First-principles data

Crystal	Symmetry	Theory	Result
Zr2Sn2C	P-3m1	r2SCAN	E_f -0.48 eV per atom
Ni3RhPt2	P2/m	r2SCAN	magnetic moment 0.74 μB per atom
Ga8BiAs7	F-43m	r2SCAN	density ρ 5.63 g/cm^3; E_compound − E_competing phases 37 meV atom⁻¹; E_coh 3.18 eV per atom
calcite-type FeBO3	R-3c	r2SCAN+U	weighted surface energy of the Wulff shape 0.94 J/m^2; Wulff area fraction of the main facet family 73 %; flatness of the Wulff polyhedron 1.34; Wulff shape elongation 1; sphericity of the Wulff shape 0.88; formation energy at a particle size of 5 nm -2.123 eV per atom
LiCuBeSnS4	I-4	DD-r2SCANH with spin-orbit coupling	difference between the lowest direct and fundamental band gaps (E_dir − Eg) in DD-r2SCANH 0.00 eV
RbMgBO3	C2/m	r2SCAN	density ρ 2.98 g/cm^3; E_compound − E_competing phases 57 meV atom⁻¹; E_coh 5.41 eV per atom
LaNiGa3 (112) surface	I4mm	RPBE	E_ads(H) from RPBE -0.27 eV; DFT-RPBE OH adsorption energy -0.76 eV; E_ads(H) − E_ads(OH) (RPBE) 0.50 eV
Ni3Sb5	Cmc21	r2SCAN	E_f -0.20 eV per atom